Computed values

Calculations on an O atom (bonded to 2 In and 1 Ga; 2.86 Å from the defect) at an O vacancy holding one H (charge +1; as H on metal; the missing O was bonded to 1 In and 2 Ga; nearest metals Ga at 1.7 Å, In at 2.2 Å, Ga at 2.8 Å, In at 3.4 Å and Ga at 3.6 Å) in amorphous In-Ga oxide (In:Ga = 1:1) with HSE06 on r²SCAN geometries (remark: such values missed their lab check; a learned potential made the glass; includes a lasting rearrangement of the glass) yield a C_Q(¹⁷O) of 5.62 MHz.
With r²SCAN+rVV10, we obtain for the band of the bend of OH bonded to Hf and Si (mixed with the Si-O stretch of O bonded to Hf and Si; 2 modes per cell) at the reacting site after the step O-HfCl3* + NH3 → O-HfCl2(NH2)* + HCl (earlier: HfCl4 binds at O-H and loses Cl as HCl) on SiO2(101) (α-cristobalite, 4.9 single silanols/nm²) (1.6 nm² cell) (remark: the product may have lower forms) a weight of the assigned motion in the band of 44 %.
With rev-vdW-DF2//r²SCAN+rVV10, we obtain for (benzene)(1,3-cyclohexadiene)ruthenium adsorbed on a full inhibitor layer of acetic acid (bound by AcOH → C2H3O2* + ½ H2; 5.6 per nm²) on bare TiN(100) surface (1.78 nm² cell) (remark: not checked against measurements) a ΔE_ads for the molecularly adsorbed state (negative = stable) of -0.44 eV.
With r2SCAN, we obtain for Pca2₁ Hf0.5Zr0.5O2 with 12.5% Ce on the cation sites ((111) film at 0% biaxial strain, one quasi-random Hf14Zr14Ce4O64 cell) (remark: not checked against measurements) an a of 5.300 angstrom, a b of 5.110 angstrom and a c lattice parameter of 5.143 angstrom.
Calculations on an isolated H⁰–S⁰ atom pair (lowest electronic state found, head-on collision, by centre-of-mass energy) with scalar-relativistic LDA (remark: not checked against measurements) yield a minimum internuclear distance at a collision energy of 1 eV of 0.926 angstrom, a minimum internuclear distance at a collision energy of 3 eV of 0.878 angstrom, a minimum internuclear distance at a collision energy of 10 eV of 0.769 angstrom, a minimum internuclear distance at a collision energy of 30 eV of 0.615 angstrom, a minimum internuclear distance at a collision energy of 100 eV of 0.4092 angstrom and a minimum internuclear distance at a collision energy of 300 eV of 0.2357 angstrom.
With RPBE, we obtain for the Σ3 (112)[1-10] symmetric tilt grain boundary in CsCl-type IrAl (remark: not checked against measurements) a work of separation (W_sep) of 3.44 J/m².
With CCSD(T)//ωB97X-D3(BJ), we obtain for the gas-phase formation of SiH3OCH3 and HN(CH3)2 from SiH3N(CH3)2 and CH3OH by protonolysis an enthalpy of reaction at 298 K of -41.1 kJ mol⁻¹.
With r²SCAN+rVV10, we obtain for the 180° domain wall on (21-30) in wurtzite CuI (an IDB* with a kink every 2½ cells, whose step moves those kinks) a lav(Cu), domain interior of 2.589 angstrom, a mean Cu bond length at the domain wall of 2.618 angstrom and a d_mean(Cu) at the domain-wall-motion transition state of 2.610 angstrom.
Calculations on Cu_6 cluster adsorbed on Cu(100) (unreacted with the surface) with PBEsol (remark: the same calculation in r2SCAN+rVV10 missed its lab check; a larger cell may hold a lower, longer shape) yield an energy of the heaped or upright form less the flat-lying form of 0.73 eV.
Calculations on Si(110) terminated with 1 ML H (one per top Si atom) and carrying an extra 4.8 H/nm² (1.25 nm² cell) with r²SCAN+rVV10 (remark: a rebuilt layer, which a real surface needn't reach; this method missed its lab check on level shifts) yield a valence band maximum of the slab's upper half relative to vacuum of -4.91 eV and a CBM of the slab's upper half vs. vacuum of -3.61 eV.
With r²SCAN+rVV10, we obtain for H on Se's site in free-standing monolayer 1T-HfSe2 a favored charge state with the Fermi energy at the gap centre of 1 e.
With r²SCAN+rVV10, we obtain for a surface Ru atom (bonded to H and 9 Ru, and to C and Si of the adsorbate; level with the adsorbate-free surface's top heavy atom) beside reacted SiMe2Cl2 (split into C2H6ClSi (on Ru) and Cl (on Ru)) on clean Ru(0001) (coverage 0.99 per nm²) (remark: other products may be lower) a d(Ru–H) of 2.04 angstrom, a shortest Ru–Ru bond length of 2.60 angstrom, a maximum Ru–Ru bond length of 2.76 angstrom, a Ru–C(ads) bond length of 2.60 angstrom and a Ru–Si(ads) bond length of 2.82 angstrom.
Calculations on CO adsorbed on Ge(100)-(2×1) with one OH and one H per dimer, all OH on the same side of the row (coverage 0.78 per nm², reacted: CHO2 (with OH from the surface, on Ge)) with RPBE-D3//r²SCAN+rVV10 (remark: not checked against measurements; other products may be lower) yield a reactive adsorption energy from the gas (negative if exothermic) of -0.95 eV.
Calculations on solid Al2(dmae)2(Me)4 (molecular crystal, space group Pccn, 4 formula units per primitive cell, hypothetical packing copied from the In analogue) with rev-vdW-DF2 yield a density ρ of 1.135 g/cm^3, a shortest lattice parameter of 10.106 angstrom, a second-largest lattice constant of 11.410 angstrom, a largest unit cell dimension of 14.743 angstrom and a lowest optical phonon frequency ω_opt(Γ) of 27 cm-1.
With r²SCAN+rVV10, we obtain for the etch step *AlBr2 + HBr(g) → *AlBr2-Br + H (on 1 N) (HBr splitting its H-Br bond; once the site has reacted with 2 HBr) on bare (10-10) surface of AlN (0.93 nm² cell) (remark: the reference surface relaxed to a lower form; the site starts with other ligands than the equation's) a highest occupied level of the slab relative to the vacuum level before reaction of -6.81 eV and an E_LUMO (slab, before reaction, vs. vacuum) of -3.60 eV.
Calculations on the reaction O-H* + MoOF4 → O-MoOF3* + HF at a full inhibitor layer of acetic acid (bound by AcOH + OH* → C2H3O2* + H2O; 5.4 per nm²), less one molecule per cell, on amorphous Al2O3 with 7.2×10¹⁴ OH/cm² (1.11 nm² cell, gas at 10 Pa) with transition-state theory on r²SCAN+rVV10 (remark: not checked against measurements; one patch of a glass that a learned potential made; the reference layer relaxed to a lower form; the slab has a lower form; with estimated vibrations) yield a log10(net TOF / s⁻¹) at 250 °C, without competing reactions of -5.5, a log10(net TOF / s⁻¹) at 400 °C, without competing reactions of -4.5 and a log10(net TOF / s⁻¹) at 550 °C, without competing reactions of -3.8.
Calculations on the gas-phase dissociative electron attachment e⁻ + Ni(dmap)2 → Ni(dmap)⁻ + dmap (dmap: 1-dimethylamino-2-propoxo) with r²SCAN-D4//ωB97X-D3(BJ) (remark: not checked against measurements; the double hybrid and the other functionals disagree; a ground state's spin is unsure) yield a thermodynamic threshold (T = 0 K) of 4.00 eV.
With PBE0-D3(BJ)//ωB97X-D3(BJ), we obtain for an intermediate of the gas-phase ligand exchange MoCl4 + Al(N(CH3)2)3 → Mo(N(CH3)2)Cl3 + Al(N(CH3)2)2Cl (triplet, with both the old and the new bonds) (remark: not checked against measurements) an enthalpy relative to the separated reactants at 298 K of -197.8 kJ mol⁻¹.
Calculations on the reactant complex (RC) for the insertion reaction NbI5 + SiCl2 → Nb(SiCl2I)I4 in the gas phase (singlet) with PW6B95-D3(BJ)//ωB97X-D3(BJ) (remark: not checked against measurements) yield an enthalpy relative to the separated reactants at 298 K of -64.8 kJ mol⁻¹.
With r²SCAN on HSE06 geometries, we obtain for N on Ga's site in wurtzite GaN [P63mc] (charge -1, spin 1/2, about Cs symmetry, nucleus: N with 2 N at 1.46 Å, part of the defect and with the most spin) a ¹⁴N nuclear quadrupole coupling constant of 4.52 MHz and a ∫(ρ↑ − ρ↓) dV over the atom's Voronoi cell of 0.668 electrons.
Calculations on the reactant complex of the gas-phase ligand exchange MoH2Cp2 + Al(C2H5)3 → MoH(C2H5)Cp2 + AlH(C2H5)2 (singlet) with PBE0-D3(BJ)//ωB97X-D3(BJ) (remark: not checked against measurements) yield an enthalpy relative to the separated reactants at 298 K of -82.1 kJ mol⁻¹.
With ωB97M-V//ωB97X-D3(BJ), we obtain for the reaction B(O)H⁺(g) → BH⁺(g) + O(g) (remark: not checked against measurements) a dissociation energy at 0 K of 6.22 eV.
With rev-vdW-DF2, we obtain for the TiSi2(131) surface step SiH2Cl(ad) → SiH2(ad) + Cl(ad) (Strukturbericht C54, Si/Ti-terminated, cell edges a < b < c) (remark: not checked against measurements) a reaction energy with each species adsorbed separately of -0.92 eV.
Calculations on the reaction 3 Ni(iPr-dad)2(g) + 1/2 [AlCl3]2(g) → Ni3Al(s) + 6 CH3CCH(g) + 9 C2H2(g) + 12 HCN(g) + 39/2 H2(g) + 3 HCl(g) (iPr-dad: 1,4-diisopropyl-1,4-diazabutadiene) with optB88-vdW//rev-vdW-DF2 (remark: this method missed its lab check, putting depositions too far uphill) yield a reaction energy (electronic) of 61.60 eV, a reaction Gibbs energy at 200 °C with all gaseous species at partial pressures of 1 bar of 21.18 eV, a reaction Gibbs energy at 300 °C with all gaseous species at partial pressures of 1 bar of 14.20 eV and a reaction Gibbs energy at 400 °C with all gaseous species at partial pressures of 1 bar of 7.18 eV.
Calculations on a suspended (111)-oriented film, 1.23 nm in thickness, of cobalt disilicide (CoSi2) [Fm-3m, #225] (12 atomic layers, both faces Si-terminated and cut 0.77 Å above the next Co layer) with PBEsol on rescaled r²SCAN geometries yield an electronic density of states at the Fermi energy, N(EF) of 0.621 states/(eV atom).
Calculations on scandium-doped Hf0.5Zr0.5O2 in the polar Pca2_1 phase, Sc on 6.25% of cation sites with compensating V_O on 1.56% of O sites (clamped to the polar phase's (111) plane at +1% biaxial strain, in its own lowest orientation, one quasi-random Hf15Zr15Sc2O63 cell) with r²SCAN+rVV10 yield a crystal volume per cation-sublattice site of 33.89 Å³ and a mean in-plane stress (tensile positive) of 3.5 GPa.
With LAK on r²SCAN geometries, we obtain for an In atom (neighbours O at 2.06, 2.08, 2.17 and 2.25 Å; H at 1.88 Å; nearest metal In at 3.09 Å; 1.88 Å from the defect) at an O vacancy holding one H (charge +1; as H on metal; the missing O was bonded to 2 In and 1 Ga; nearest metals In at 2.0 Å, In at 2.2 Å, Ga at 2.9 Å, Ga at 3.1 Å and Zn at 3.2 Å) in amorphous InGaZnO4 with a low mass density of 5.53 g cm⁻³ (remark: such values missed their lab check, which had only other elements; a learned potential made the glass) an indium-115 quadrupolar coupling C_Q of 191 MHz and a η (EFG) of 0.78.
Calculations on the aqueous cleavage of the Si-N bond of Si(NH2)3-NHSiH3 (a cluster model of silicon nitride) by HCl (3 further explicit waters, etchant at 1 mol/L, its parts already together, associative path) with PBE0-D3(BJ)/SMD//B3LYP-D4 (remark: this method missed its lab check; the change with temperature is unreliable; probably overstates the barrier, as another protonated group would leave first; ωB97M-V's Si-N barriers are far below those from measured etch rates) yield a base-10 logarithm of the per-bond Eyring rate in s⁻¹ at 80 °C and a pre-associated etchant concentration of 1 mol L⁻¹ of -6.4.
Calculations on an isolated Cr⁰–Ge⁰ atom pair (lowest electronic state found, classical scattering by the repulsive part of the potential, by centre-of-mass energy) with scalar-relativistic PBE0 (remark: not checked against measurements) yield a momentum-transfer cross section at 100 eV of 3.68 Å², a momentum-transfer cross section at 300 eV of 2.24 Å², a momentum-transfer cross section at 1000 eV of 1.13 Å² and a momentum-transfer cross section at 3000 eV of 0.580 Å².
Calculations on an O atom (bonded to 2 In and 3 Zn; 3.04 Å from the defect) at an O vacancy holding two H (charge 0; as two H on metals; the missing O was bonded to 2 In and 1 Zn; nearest metals Zn at 1.9 Å, In at 2.0 Å, In at 2.1 Å, In at 3.1 Å and In at 3.4 Å) in In-Zn-O in the amorphous phase (In:Zn at. ratio 1:1) with r2SCAN (remark: not checked against measurements; a learned potential made the glass; includes a lasting rearrangement of the glass; with the core hole its sign may differ) yield an initial-state O 1s binding energy relative to the average for oxygen in the defect-free film of 0.05 eV and an initial-state contribution to the O 1s binding energy shift, referenced to the same atom with no defect present of 0.01 eV.
With r2SCAN, we obtain for Si at the Σ13 (431)[-111] symmetric tilt grain boundary in bcc Mo (substituting for Mo, 0.99 solute atoms per nm²) a minimum Si-Mo distance of 2.47 angstrom, a Q_Bader of solute Si of -0.65 e and an increase in normal expansion over the pure, solute-free grain boundary of -0.05 angstrom.
With PBE0-D3(BJ)//ωB97X-D3(BJ), we obtain for the gas-phase ion-pair formation e⁻ + Ga(NEtMe)3 → Ga(NEtMe)2⁻ + NEtMe⁺ (rearranged) + e⁻ (remark: not checked against measurements) a thermodynamic threshold (T = 0 K) of 6.66 eV.